compound  symmetry  case  method  result
Lu$_{8}$Fe$_{2}$InGa$_{5}$  I4/mmm  -  r2SCAN+rVV10  formation energy -0.42 eV per atom
SbSe2  C2/m  +2% biaxial strain in the (001) plane, other dimensions held  PET-OMAD-S+D3(BJ) (machine-learned potential)  energy relative to the unstrained cell 6.897 meV/atom; mean in-plane stress, positive in tension 2.187 GPa
MoSi  P2$_{1}$3  -  r2SCAN  density of states within about 0.2 eV of the Fermi level 0.633 states/eV per atom; shear modulus (Hill average) 122.6 GPa; Young's modulus (Hill average) 311.1 GPa; elastic constant C11 391.7 GPa; elastic constant C12 140.2 GPa; elastic constant C44 120.6 GPa
BaMg$_{6}$Ag$_{2}$Au$_{2}$  Amm2  -  r2SCAN+rVV10  calculated band gap 0.00 eV